DFT results

Compound	Symmetry	Theory	Theoretical bandgap [eV]
LaAgO2	R-3m	DFT-PBEsol	2.96